orthorhombic Sc2ZrO(100) surface (Cmmm), d_slab = 7.2 Å by DFT (LDA) (remark: doubtful: it includes the strain energy of another functional's geometry) => surface energy 1.59 J/m²
tetragonal Y2Ag2Sn(100) surface (P4/mbm), d_slab = 3.8 Å by PET-OMat-S (machine-learned potential) => surface energy 0.87 J/m²